First-principles data

SevenNet-0 (machine-learned potential) predicts that pyrite-type NiAs$_{2}$ has a longitudinal acoustic velocity (polycrystalline average) of 4.500 km/s, a transverse wave speed c$_{T}$ in a polycrystalline solid of 1.810 km/s and an elastic Debye temperature θ$_{D}$ of 241.3 K.